First-principles data

half-Heusler ErNiSb (F-43m), under biaxial strain of -2.25% in the (001) plane / DFT-PBEsol / mass density 9.748 g/cm³ / average distance from each atom to its closest neighbor 2.680 Å / shortest bond length from Sb to its first coordination sphere 2.680 Å / longest center-to-vertex distance in the Sb coordination polyhedron 2.680 Å / relative change in the (001) interplanar spacing 1.204 %
TiTaWAl9 (Fmm2) / DFT-PBE / mass density 5.818 g/cm³ / average distance from each atom to its closest neighbor 2.696 Å / lattice parameter along the a axis 5.420 Å / length of lattice vector b 8.493 Å / lattice parameter c 16.26 Å / ⟨d⟩ from the W site to its 12 NNs 2.810 Å
RhTe (Fm-3m) / DFT-PBEsol / mass density 9.770 g/cm³ / average distance from each atom to its closest neighbor 2.696 Å / lattice parameter along the a axis 5.391 Å / minimum nearest-neighbour distance for Rh 2.696 Å
Mg3SeTe2 (C222) / DFT (r2SCAN) / mass density 4.076 g/cm³ / average distance from each atom to its closest neighbor 2.727 Å / lattice parameter along the a axis 4.398 Å / length of lattice vector b 7.349 Å / lattice parameter c 10.26 Å / ⟨d⟩ from the Mg site to its 4 NNs 2.757 Å
B2 RhAl (Pm-3m) / DFT-PBE / mass density 7.976 g/cm³ / average distance from each atom to its closest neighbor 2.599 Å / lattice parameter along the a axis 3.002 Å / ⟨d⟩ from the Rh site to its 8 NNs 2.599 Å [lab value: density 8.1 g/cm³ (X-ray), a = 2.981 Å (B2)]
cubic SrRuO3 (Pm-3m) / DFT (LDA) / mass density 6.766 g/cm³ / average distance from each atom to its closest neighbor 2.097 Å / lattice parameter along the a axis 3.873 Å / minimum nearest-neighbour distance for Ru 1.936 Å [lab value: SrRuO3 (orthorhombic perovskite, Pnma): density 6518 kg/m³, or 6.518 g/cm³]
AgLiTa2O6 (R3) / DFT-PBEsol / mass density 8.326 g/cm³ / average distance from each atom to its closest neighbor 1.998 Å / lattice parameter along the a axis 5.344 Å / lattice parameter c 13.85 Å / ⟨d⟩ from the Ag site to its 6 NNs 2.520 Å
MnAuCoNi5 (Pmmm) / DFT-PBEsol / mass density 10.95 g/cm³ / average distance from each atom to its closest neighbor 2.481 Å / lattice parameter along the a axis 3.550 Å / length of lattice vector b 5.053 Å / lattice parameter c 5.107 Å / ⟨d⟩ from the Au site to its 12 NNs 2.559 Å
rock-salt LiCl / DFT (r2SCAN) / mass density 2.146 g/cm³ [lab value: density 2.075 g/cm³ (298 K)]
MgCdCu2O4 (R3m) / DFT-PBEsol / mass density 5.483 g/cm³ / average distance from each atom to its closest neighbor 1.979 Å / lattice parameter along the a axis 3.260 Å / lattice parameter c 32.36 Å / ⟨d⟩ from the Cu site to its 4 NNs 1.954 Å
Ni3Ga (Pm-3m) / DFT-PBE / mass density 8.851 g/cm³ / average distance from each atom to its closest neighbor 2.536 Å / lattice parameter along the a axis 3.586 Å / ⟨d⟩ from the Ga site to its 12 NNs 2.536 Å [lab value: a = 3.582 Å (ordered Cu3Au type)]
Li2H2OS (Pm) / DFT-PBEsol / mass density 1.656 g/cm³ / average distance from each atom to its closest neighbor 1.422 Å / lattice parameter along the a axis 3.422 Å / length of lattice vector b 3.615 Å / lattice parameter c 5.224 Å / lattice angle β of the conventional cell 96.94 deg
NdCuO2 (R-3m) / DFT-PBE / mass density 5.786 g/cm³ / average distance from each atom to its closest neighbor 1.963 Å / lattice parameter along the a axis 3.737 Å / lattice parameter c 17.07 Å / ⟨d⟩ from the Nd site to its 6 NNs 2.388 Å [lab value: a = 3.712, c = 17.085 Å (delafossite)]
Cr2MoO9 (P-3m1) / DFT-PBEsol / mass density 3.926 g/cm³ / average distance from each atom to its closest neighbor 1.802 Å / lattice parameter along the a axis 5.156 Å / lattice parameter c 6.319 Å / ⟨d⟩ from the Cr site to its 6 NNs 1.794 Å
TiAg (P4/nmm) / DFT-PBEsol / mass density 7.891 g/cm³ / average distance from each atom to its closest neighbor 2.750 Å / lattice parameter along the a axis 3.227 Å / lattice parameter c 6.293 Å / ⟨d⟩ from the Ag site to its 9 NNs 2.814 Å [lab value: a = 4.11 Å (tP4)]
MnCoPd (P3m1) / DFT-PBE / mass density 8.987 g/cm³ / average distance from each atom to its closest neighbor 2.537 Å / lattice parameter along the a axis 2.749 Å / lattice parameter c 6.219 Å / ⟨d⟩ from the Mn site to its 12 NNs 2.662 Å
HfO2 (P3221) / DFT (r2SCAN) / mass density 4.793 g/cm³ / average distance from each atom to its closest neighbor 1.937 Å / lattice parameter along the a axis 6.127 Å / lattice parameter c 6.729 Å / minimum nearest-neighbour distance for Hf 1.937 Å [lab value: HfO2 (phase not stated): density 10.1 g/cm³]
Pt2GeSi (P21) / DFT-PBE / mass density 12.08 g/cm³ / average distance from each atom to its closest neighbor 2.460 Å / lattice parameter along the a axis 4.900 Å / length of lattice vector b 4.649 Å / lattice parameter c 6.012 Å / lattice angle β of the conventional cell 99.80 deg
cubic perovskite SrNbO3 (Pm-3m), -1.5% uniaxial strain along [110] / DFT-PBE / mass density 5.687 g/cm³ / average distance from each atom to its closest neighbor 2.188 Å / shortest bond length from Sr to its first coordination sphere 2.830 Å / longest center-to-vertex distance in the Sr coordination polyhedron 2.895 Å / mean transverse strain ε_trans 0.505 %
zinc-blende BP (F-43m) / DFT-PBE / mass density 2.953 g/cm³ / average distance from each atom to its closest neighbor 1.969 Å / lattice parameter along the a axis 4.546 Å / ⟨d⟩ from the B site to its 4 NNs 1.969 Å [lab value: density 2.9 g/cm³, a = 4.538 Å]
Na2AgMnF6 (Fm-3m) / DFT-PBEsol / mass density 3.622 g/cm³ / average distance from each atom to its closest neighbor 2.172 Å / lattice parameter along the a axis 8.396 Å / ⟨d⟩ from the Na site to its 12 NNs 2.973 Å
W2CoPt (Pmm2) / DFT (r2SCAN) / mass density 18.16 g/cm³ / average distance from each atom to its closest neighbor 2.683 Å / lattice parameter along the a axis 2.703 Å / length of lattice vector b 4.370 Å / lattice parameter c 4.812 Å / ⟨d⟩ from the Co site to its 12 NNs 2.712 Å
LaCrTeO6 (P-31m) / DFT (r2SCAN) / mass density 5.485 g/cm³ / average distance from each atom to its closest neighbor 2.010 Å / lattice parameter along the a axis 5.280 Å / lattice parameter c 10.39 Å
Pb2ZrNbO6 (Fm-3m) / DFT-PBE / mass density 8.153 g/cm³ / average distance from each atom to its closest neighbor 2.212 Å / lattice parameter along the a axis 8.271 Å / ⟨d⟩ from the Nb site to its 6 NNs 2.023 Å